Simulation summary

compound  space group  system  theory  remark  result
Pb8Ge7WF48  P-1  -  PBE0  -  calculated band gap 3.05 eV
Zn2Ta2O7  C2/m, monoclinic  -  HSE06  -  calculated least direct gap 5.34 eV; density 6.72 g/cm³; energy above competing phases 88 meV/atom
Pt3Cr(SO4)4  P-1, triclinic  -  r2SCAN  -  density 4.87 g/cm³; energy above competing phases 103 meV/atom; cohesive energy 4.33 eV/atom
Sc5Cu4Ag  P4/mmm, tetragonal  -  r2SCAN+rVV10  -  density 5.62 g/cm³; energy above competing phases 2 meV/atom; cohesive energy 4.34 eV/atom; states at Fermi level 0.63 per eV per atom
Fe3CoAl4  P4/mmm, tetragonal  (1 0 4) facet  BEEF-vdW, on RPBE's structures  -  adsorption energy of H by BEEF-vdW -0.57 eV; adsorption energy of N by BEEF-vdW -0.93 eV; adsorption energy of H less that of N by BEEF-vdW 0.37 eV
NiGeP  P21/c  (100) surface, no spin  r2SCAN  -  work function 4.54 eV
Pu3Sb4  I-43d  -  r2SCAN+rVV10  -  largest atomic moment 4.95 μB; magnetisation 0.00 T; size of the spin polarisation at Fermi level 0.00 %; lead of parallel spins over the best other order -69 meV per magnetic atom
NiZrTe2  Cmce, orthorhombic  -  r2SCAN+rVV10  -  density 6.80 g/cm³; energy above competing phases 14 meV/atom; cohesive energy 4.77 eV/atom; states at Fermi level 0.21 per eV per atom
Fe11Ir5  P4/mmm, tetragonal  -  r2SCAN  -  net moment 2.35 μB/atom
zinc-blende MgS  -  -  r2SCANh  -  calculated band gap 4.73 eV
Y24AgAl7O48  Cm, monoclinic  no spin  r2SCAN  -  volume 13.1 Å³/atom
InAsSe  Pnma, orthorhombic  -  r2SCAN+rVV10  -  mean surface energy of the equilibrium shape 0.62 J/m²; share of the equilibrium shape on its main form of face 31 %; flatness of the equilibrium shape 1.19; elongation of the equilibrium shape 1.08; sphericity of the equilibrium shape 0.944; formation energy of a 5 nm particle -0.308 eV per atom
YPdAu2  Pmmn, orthorhombic  -  LDA  -  shear modulus 50 GPa; Young's modulus 135 GPa
Ac2ZnIn  Fm-3m, cubic  -  r2SCAN  -  energy of formation -0.41 eV/atom
1T-ZrS2  P-3m1, trigonal  (0001) facet, slab: large  the study of adsorption in HSE06+D4 (starting from r2SCAN's structures)  at this coverage  adsorption energy of H by HSE06+D4 0.92 eV; adsorption energy of H less that of N by HSE06+D4 -0.786 eV
Ni7O8  Fm-3m, cubic  -  r2SCAN+U  -  calculated band gap 1.45 eV
Sc3ZrO  P4/mmm, tetragonal  (1 0 0) facet, slab: large  BEEF-vdW, on RPBE's structures  relaxed again into space group Pm-3m  adsorption energy of H by BEEF-vdW -0.80 eV
Zr3BeP2  Pnma  -  r2SCAN  -  energy of formation -1.19 eV/atom
ZnGeTeO6  P312, trigonal  -  r2SCAN+rVV10  -  energy of formation -1.50 eV/atom
Ag2MgGeSe4  I-4, tetragonal  -  HSE06  -  calculated band gap 1.60 eV
MgZnSe2  P-4m2, tetragonal  -  HSE06  -  calculated least direct gap 2.94 eV
Hf4AlC2N  P63/mmc, hexagonal  (10-10) facet  r2SCAN  -  surface energy 1.92 J/m2
TbIrIn  P-62m, hexagonal  -  r2SCAN+rVV10  -  shear modulus 41 GPa; Young's modulus 110 GPa
delta-FeAl3Si2  Pbcn, orthorhombic  -  r2SCAN  -  net moment 0.00 μB/atom
La2Zn6Si3  P-62m  -  r2SCAN  -  shear modulus 62 GPa; Young's modulus 151 GPa
Rb2KInCl6  Fm-3m, cubic  -  r2SCAN+rVV10  -  energy of formation -1.98 eV/atom
MnPt5  Cmmm, orthorhombic  (1 3 1) facet  r2SCAN  -  surface energy 1.74 J/m2
iridarsenite (IrAs2)  -  -  r2SCAN  -  net moment 0.00 μB/atom
MgGeTeO6  P-31c, trigonal  -  r2SCAN+U, scaled to measurement  -  energy of Mn²⁺'s emission from r2SCAN+U 2.07 eV
PtTe  R-3m, rhombohedral  (0001) facet  vdW-DF-cx  -  surface energy 0.35 J/m2
Hg2CdSe2S  Cm, monoclinic  -  r2SCAN+rVV10  -  energy of formation -0.39 eV/atom
NdBi2TiNbO9  P21, monoclinic  -  r2SCAN  -  bulk modulus 85 GPa